Compound  Symmetry  Case  Functional  Cell volume per atom [Å³/atom]
HgSb2S2Cl2  C2/m  -  r²SCAN  29
SrRh2B2N  I4/mmm, no. 139  at 5 GPa  LDA  12